compound & symmetry & case & functional & remark & ΔH$_{f}$ [eV/atom] & experimental value \\
\hline
Sr$_{2}$ZrVS$_{6}$ & P-3m1 & - & PBE & - & -1.48 & - \\
ZnWF$_{6}$ & R-3 & - & PBE & - & -2.21 & - \\
PbGe$_{2}$Si$_{7}$ & R3m & - & LAK & doubtful: it includes the strain energy of another functional's geometry & 0.20 & - \\
Pb$_{2}$BiTaO$_{6}$ & Amm2 & - & r2SCAN & doubtful: it includes the strain energy of another functional's geometry & -1.89 & - \\
In5AlP2As4 & Cm & - & PBE & - & -0.27 & - \\
TaSiC$_{2}$ & P3m1 & - & r2SCAN & - & 0.34 & - \\
MgCdCoO$_{3}$ & P3m1 & - & PBEsol & - & -1.40 & - \\
Sc$_{2}$Al$_{3}$BN$_{6}$ & P3m1 & - & WC & doubtful: it includes the strain energy of another functional's geometry & -1.26 & - \\
SnSi$_{3}$C$_{2}$Ge$_{2}$ & R3m & - & PET-OMat-S (machine-learned potential) & doubtful: it includes the strain energy of another functional's geometry & 0.20 & - \\
AgBiO$_{2}$ & P2$_{1}$/m & - & LDA & - & -1.02 & - \\
Sc$_{6}$GaC$_{2}$Bi & P4/mmm & - & PBEsol & - & -0.75 & - \\
ScPb$_{2}$NbO$_{6}$ & Amm2 & - & PBEsol & - & -2.39 & - \\
Pb$_{3}$Cd$_{3}$S$_{2}$Se$_{4}$ & P4mm & - & r2SCAN & - & -0.63 & - \\
Ga$_{2}$NP & R3m & - & LDA & - & -0.34 & - \\
ordered Ga$_{0.75}$Al$_{0.25}$As & P-4m2 & - & r2SCAN & - & -0.50 & - \\
SnCd$_{2}$Te$_{3}$ & I4/mmm & - & r2SCAN & doubtful: it includes the strain energy of another functional's geometry & -0.35 & - \\
CdZnHf$_{2}$O$_{6}$ & R3 & - & PBEsol & - & -2.64 & - \\
ScTaO$_{4}$ & Cmmm & - & PBEsol & doubtful: it includes the strain energy of another functional's geometry & -3.19 & - \\
Zn3PAs & Cmme & - & r2SCAN & - & -0.05 & - \\
SiGeS4 & P21 & - & PBE & - & -0.38 & - \\
NiSi & P6$_{3}$/mmc & initial structure: wurtzite & RPBE & - & 0.07 & NiSi (Pnma): formation enthalpy = -85.3 kJ/mol (298 K) \\
SnGe3Si2N8 & Pm & - & LDA & doubtful: it includes the strain energy of another functional's geometry & -0.54 & - \\
V2Pt3SSe9 & P3m1 & - & rVV10 & doubtful: it includes the strain energy of another functional's geometry & -0.42 & - \\
ZrSSe & Imma & - & PET-OMat-S (machine-learned potential) & - & -1.45 & - \\